Calculated properties

We ran r²SCAN+rVV10 on a loss peak (mostly the O-H stretch of hydrogen-bonded OH bonded to two Hf) in the infrared difference spectrum (after less before, reacting groups only, field normal to the surface, 20 cm-1 line width) of the step OH* + MeSO3H → O3SMe* + H2O on hydroxylated (-111) surface of monoclinic HfO2 with 2.3 terminal OH/nm² and 2.3 bridging OH/nm² (1.3 nm² supercell) (remark: such values missed their lab check in r2SCAN+rVV10; the product may have lower forms) and found that its wave number (harmonic) is 3112 1/cm.
We ran RPBE//rev-vdW-DF2 on the reaction NiCp2* → Ni(cyclo[CCHCHCHCH])(Cp)* + H* on Ni/Si-terminated NiSi(111) precovered with 5.2 Cl per nm² (1.54 nm² cell) (remark: the layer rearranges into a higher form than its reference, and a lower one may exist; the search may have missed a lower arrangement of the layer) and found that its ΔΔE_TS (covered − clean, each vs. gas phase) is 1.22 eV.
When the Li–Li complex (Li(Zn)–Li(Zn)) in ZnSe (charge 0, Cs symmetry, local vibrational mode: the highest of 4) is calculated with RPBE at r²SCAN's lattice, the harmonic wavenumber for a supercell of 64 lattice sites with single-k-point sampling is 527 1/cm.
When the band of the wag of NH2 bonded to Hf (one mode per cell) at the reacting site after the step O-HfI3* + NH3 → O-HfI2(NH2)* + HI (earlier: HfI4 binds at O-H and loses I as HI) on α-cristobalite SiO2(101) with 4.9 single silanols per nm² (1.6 nm² cell) is calculated with rev-vdW-DF2 (remark: not checked against measurements; the product may have lower forms; less sure, as it couples to atoms that were held), the infrared intensity per cell for polarization perpendicular to the surface is 28 km/mol.
We ran optB86b-vdW on In2S3 bilayer of the α-In2Se3 type, fourfold side down over fourfold side up, going from AcBbA BcCaB to AcBbA CaAbC stacking by sliding (with -2% biaxial strain applied, stacking notation starts at the bottom, capitals mark anions) (remark: not checked against measurements; a layer's own planes slip at some shifts, so it may keep its form only by symmetry; this method probably binds layers somewhat too strongly) and found that its E_b is 19.09 meV/Å².
When Ni on Zr's site in monoclinic ZrO2 [P21/c] (net spin 2 μB at charge +2 and 1 μB at charge +1, in a metastable form at charge +1) is calculated with DD-r²SCAN (remark: the same atoms are lower as another defect; such values missed their lab check), the energy of the effective phonon mode at charge +2, 1D configuration coordinate for the +2/+1 transition is 35 meV, the relaxation energy in charge state +1, from the equilibrium geometry of charge state +2 is 1.15 eV, the HR factor, q = +1, starting at the q = +2 geometry is 26 and the energy of the effective phonon mode at charge +1, 1D configuration coordinate for the +2/+1 transition is 38 meV.
When the Cl–Ge complex (Cl(O)–Ge(Al)) in α-Al2O3 (charge +1, spin 1/2, about C1 symmetry, nucleus: O with 3 Al at 1.86 to 1.97 Å and 1 Ge at 2.21 Å, 2.21 Å from the atom with the most spin) is calculated with PBEsol on HSE06 geometries (remark: this charge is never the stable one), the ¹⁷O A_iso is -29.4 MHz, the ¹⁷O anisotropic hfi parameter (A∥ − a)/2 is -8.50 MHz and the integrated spin magnetization in the atom's Voronoi volume is 0.054 electrons.
We ran r²SCAN+rVV10//rev-vdW-DF2 on the reaction NiCl2* + H* → NiCl* + HCl* on Si-terminated NiSi2(111) precovered with 7.8 H per nm² (1.15 nm² cell) (remark: the same calculation in rev-vdW-DF2 missed its lab check on clean surfaces' barriers; the layer rearranges into a higher form than its reference, and a lower one may exist; it may split as it lands) and found that its transition-state energy relative to the separately adsorbed reactants is 1.02 eV.
When Er on Ge's site in zinc-blende GeSi [F-43m] (ordered model, charge +1, Er relaxed off the site) is calculated with DFT (r2SCAN), the off-center displacement of Er is 0.83 Å.
We ran DFT (r2SCAN) on an O atom (bonded to 2 In and 2 Zn; 3.66 Å from the defect) at interstitial H (charge +1; as a hydroxyl; nearest metals Zn at 2.3 Å, Zn at 2.4 Å, Zn at 2.8 Å, Zn at 2.8 Å and Zn at 2.8 Å) in a-InZnO (In:Zn = 1:5) (remark: not checked against measurements; a learned potential made the glass; without the cell's charged background, about 0.2 eV higher per unit of positive charge; with the core hole its sign may differ) and found that its initial-state ΔBE(O 1s) vs. the O mean in the defect-free film is -0.21 eV and its O 1s binding energy shift in the initial-state approximation, relative to the same atom without the defect is 0.02 eV.
When an O atom (bonded to 2 In and 1 Ga; to 3 In and 1 Ga without the defect; 3.63 Å from the defect) at interstitial H (charge +1; as a hydroxyl; nearest metals Ga at 2.3 Å, In at 2.6 Å, Ga at 2.7 Å, In at 2.9 Å and In at 2.9 Å) in amorphous In-Ga oxide (In:Ga = 1:5) is calculated with HSE06 on r²SCAN geometries (remark: such values missed their lab check; a learned potential made the glass), the nuclear quadrupole coupling constant C_Q of ¹⁷O is 4.96 MHz.
When Zn on Cu's site next to a vacancy of O in Cu2O [Pn-3m] (charge -1) is calculated with DFT (r2SCAN) (remark: such values missed their lab check), the O 1s XPS binding energy shift from the pristine host (initial-state approximation, one atom 2.7 Å away from the defect center) is -0.68 eV, the O 1s XPS binding energy shift from the pristine host (initial-state approximation, one atom 3.5 Å away from the defect center) is -0.44 eV, the O 1s XPS binding energy shift from the pristine host (initial-state approximation, one atom 3.6 Å away from the defect center) is -0.56 eV, the O 1s XPS binding energy shift from the pristine host (initial-state approximation, one atom 3.7 Å away from the defect center) is -0.59 eV, the O 1s XPS binding energy shift from the pristine host (initial-state approximation, one atom 4.0 Å away from the defect center) is -0.61 eV and the O 1s XPS binding energy shift from the pristine host (initial-state approximation, one atom 4.6 Å away from the defect center) is -0.69 eV.
We ran rev-vdW-DF2//r²SCAN+rVV10 on the reaction Zr(acac)* + F* + Hacac(g) → Zr(acac)2* + HF(g) at a top Zr atom (originally bonded to 6 F; already out on the surface, 6.4 Å from its lattice site) on surface-fluorinated monoclinic ZrO2(-111) (F coverage: 18.0 atoms/nm²) (with surface reconstruction, 1.33 nm² surface cell) (remark: not checked against measurements; includes a rearrangement of the surface; the last uptake includes an O atom's return to its site; the surface has many rebuilt forms, and lower ones may exist; the surface is metastable, as it has a lower form) and found that its reaction energy ΔE for taking up the ligand is -0.55 eV.
When a P self-interstitial (P(i)) in InP (spin-polarized, total moment 0 μB at charge state +1 and 1 μB at charge state 0) is calculated with hybrid DFT (HSE06), the mass-weighted displacement ΔQ between charge states +1 and 0 is 15.53 amu^½ Å and the largest single-atom relaxation between charge states +1 and 0 is 1.27 Å.
We ran r²SCAN+rVV10 on a surface O atom (bonded to 3 Y, and to Ti of the adsorbate; 1.0 Å below the adsorbate-free surface's top heavy atom) beside the adsorbed product of the step O-H* + TiCl4 → O-TiCl3* + HCl on hydroxylated cubic bixbyite Y2O3(111) (3.1 bridging OH/nm²) (adsorbed at an areal density of 0.52/nm²) (remark: the product may have lower forms) and found that its length of the shortest oxygen–yttrium bond is 2.40 Å, its longest O–Y bond is 2.58 Å and its surface–adsorbate O–Ti bond length is 1.86 Å.
When the Mg–O complex (Mg(Si)–O(i)) in 4H-SiC (4H polytype, charge -1, spin 1/2, on the quasi-cubic site of Si, about Cs symmetry, nucleus: Si with 4 C at 1.85 to 1.89 Å, 4.46 Å from the atom with the most spin, mean of 2 alike) is calculated with PBEsol on HSE06 geometries, the integrated spin magnetization in the atom's Voronoi volume is 0.009 electrons.
We ran TASK on O_i close to the Si(111)–SiO2 boundary (0.7 Å on the Si side of interface 1, coordinated by 2 Si at charge 0 and by 2 Si at charge -2) (remark: one site in one model; its rebonding leaves an atom further out short of a bond; the same calculation in HSE06 missed its lab check) and found that its spacing of the (q/q−1) and (q+1/q) charge transition levels, U_eff = ε(q/q−1) − ε(q+1/q), at q = -1 is -2.38 eV.
We ran DD-PBE0 on interstitial hydrogen in amorphous indium gallium zinc oxide (In:Ga:Zn = 10:1:1) (sample #2, 177 atoms) (remark: a learned potential made the glass; the activation energy is too high, to judge by measurements) and found that its long-range migration enthalpy E_m from the ground-state site, q = +1 is 1.50 eV.
When interstitial S in the subsurface of Si/Ti-terminated TiSi(210) (axes b < c < a, 1.0 S atoms/nm², most stable site up to 2.15 Å deep) is calculated with rev-vdW-DF2 (remark: metastable, as a structure with a displaced host atom lies over 1 eV lower), the vertical offset of S above the highest atoms of the clean substrate is -1.63 Å, the distance between S and the closest Ti atom is 2.22 Å, the distance between S and the closest Si atom is 2.41 Å and the q_Bader(S) is -1.34 e.
We ran r²SCAN+rVV10 on Eu-substituted polar orthorhombic ZrO2 with Eu on 12.5% of cation sites and 3.12% of the O sites vacant to compensate it (0 GPa, Zr28Eu4O62 quasirandom supercell, single configuration, single domain, 1-axis on the long axis, 3-axis on the polarization vector as defined from cubic fluorite) (remark: not checked against measurements; a more distorted form of the stress-free polar phase is lower; functionals disagree widely) and found that its piezoelectric stress coefficient e33 is -1.09 C/m2.
When the reaction O(surface) + Br2(g) → 2 Br(surface) + 1/2 O2(g) on La2O3(0001) (hexagonal), starting from the bare surface, with 5.8 O per square nanometre exchanged for 2 Br apiece (surface unit cell of 1.20 nm²) is calculated with r²SCAN+rVV10 (remark: not checked against measurements; a rebuilt layer, which a real surface needn't reach), the average reaction energy from zero to this coverage is -1.60 eV.
When a parallel bilayer of MgBr2 on HfSe2 in AbC BcA stacking (sites lettered from the bottom, anions in capitals, strained to a common lattice) is calculated with rev-vdW-DF2 with spin-orbit coupling (remark: not checked against measurements), the VBM at Γ relative to the vacuum level above is -5.482 eV, the layer-projected weight of the valence band maximum (VBM) on layer 1 from the bottom is 100 %, the layer-projected weight of the valence band maximum (VBM) on layer 2 from the bottom is 0.00 %, the E_CBM at M w.r.t. the vacuum above the top surface is -5.061 eV, the wavefunction weight on layer 1 from the bottom at the conduction band edge E_c is 100 % and the wavefunction weight on layer 2 from the bottom at the conduction band edge E_c is 0.00 %.
When interstitial H near the interfaces of HfO2 on an interfacial SiO2 layer on Si(110) (1.2 Å into the Si from interface 1, the upper (110) face of Si against SiO2, bonded to 1 O at charge +1, bonded to 1 Si at charge -1) is calculated with DFT (r2SCAN) (remark: one site in one model; shallow levels aren't counted; its depth differs with its charge), the stable charge state q for E_F = E_V (Si) is 1 e and the q(E_F = E_C), Si is -1 e.
When Sb on As's site at the As core of the perfect 60° dislocation in GaAs [F-43m, #216] (Burgers vector 1/2⟨110⟩, line along ⟨110⟩, glide plane (111), core structure: glide set, with a 5/7 ring and a single period, one defect per 16.0 Å of line) is calculated with DFT (r2SCAN) (remark: this method missed its lab check in Si), the E_b to the dislocation (E_b > 0 attractive), E_F − E_VBM = 0.16 eV is 0.44 eV and the E_b to the dislocation (E_b > 0 attractive), E_F − E_VBM = 0.72 eV is 0.38 eV.
We ran LAK on r²SCAN geometries on an O atom (bonded to 2 Ga and 1 Zn; 3.34 Å from the defect) at interstitial H (charge +1; as a hydroxyl; nearest metals Zn at 2.3 Å, Zn at 2.5 Å, Ga at 2.7 Å, Ga at 3.0 Å and In at 3.0 Å) in amorphous InGaZnO4 (cooled at 270 K/ps) (remark: such values missed their lab check; a learned potential made the glass) and found that its nuclear quadrupole coupling constant C_Q of ¹⁷O is 4.51 MHz.
When gaseous GeMeBr (name: bromo(methyl)germanium) is calculated with binary-encounter-Bethe (BEB) theory on G0W0 levels//ωB97X-D3(BJ) (remark: not checked against measurements), the total ionisation cross section σ_ion for 70 eV electrons is 11.6 Å², the total ionisation cross section σ_ion for 100 eV electrons is 10.8 Å², the total ionisation cross section σ_ion for 200 eV electrons is 7.96 Å², the total ionisation cross section σ_ion for 500 eV electrons is 4.42 Å² and the total ionisation cross section σ_ion for 1000 eV electrons is 2.62 Å².
When the reaction Mo((CH3)3CN)2Cl2* → Mo((CH3)3CN)Cl2* + (CH3)3CN* on Mo(110) precovered with 3.4 C2H5 per nm² (1.75 nm² cell) is calculated with harmonic transition-state theory on rev-vdW-DF2 (remark: this method missed its lab check on clean surfaces' barriers; may be too fast, as any rise to the separated fragments isn't counted), the log10 of the reactive uptake coefficient at 300 °C, excluding site blocking by the layer is 0.0.
We ran rev-vdW-DF2//r²SCAN+rVV10 on the removal of one surface atom as GeCl4(g) on Cl-passivated Ge(111) slab, one Cl per top Ge atom, with 3.2 Cl per square nanometre adsorbed on it (surface unit cell of 1.25 nm²) (remark: not checked against measurements; a rebuilt layer, which a real surface needn't reach; an upper bound) and found that its minimum removal energy over the sites sampled, any ligands coming from the surface is 1.01 eV.
We ran PBEsol on r²SCAN geometries on Pd in an interstitial position (Pd(i)) in ZrC [Fm-3m, #225] (remark: not checked against measurements; it pushes an atom of C off its site) and found that its Pd defect formation energy (reference: elemental bulk Pd) is 5.74 eV.
We ran DFT (r2SCAN) on Cl trapped at a vacancy of C in Ta2C [P-3m1] (Cl next to 6 Ta) (remark: rough, from a coarse k-mesh) and found that its relaxation volume is 8.5 Å^3.
We ran hybrid DFT (HSE06) on Ca at the Sn position (Ca(Sn)) in rutile SnO2 [P42/mnm, #136] (most stable configuration of each charge state) (remark: the supercell may bias an open shell's anisotropy; not checked against measurements) and found that its lowest eigenvalue of the elastic dipole tensor in charge state 0 (positive for lattice expansion) is 11.0 eV, its second-largest principal component of the elastic dipole tensor for charge state 0 (positive if the defect expands the lattice) is 17.8 eV and its largest eigenvalue of the defect force-dipole tensor at charge 0 (positive when the defect expands the lattice) is 21.6 eV.
When the reaction GeH4(g) → GeH3* + H* (dissociative adsorption; GeH3 goes to the N atom and H to the In atom) at two top atoms that face each other across a trough (bare In and bare N) on adsorbate-free InN(10-10) (surface cell area 1.61 nm²) is calculated with rev-vdW-DF2//r²SCAN+rVV10 (remark: r2SCAN+rVV10 missed its lab check on barriers), the activation energy from the adsorbed state is 0.21 eV, the apparent activation energy (TS relative to the separated reactants) is -0.16 eV, the reverse reaction barrier is 1.12 eV and the overall kinetic barrier (largest cumulative energy climb between any state and a later one) is 0.21 eV.